DFT results

Task: estimate the DFT-r2SCAN result for Tl3ScF6 (thallium scandium fluoride) [Fm-3m].
Answer: energy above the hull (EAH) 51 meV atom⁻¹, E_coh 4.38 eV atom⁻¹, crystallographic density Dx 6.57 g/cc and formation enthalpy with spin-orbit coupling -2.760 eV atom⁻¹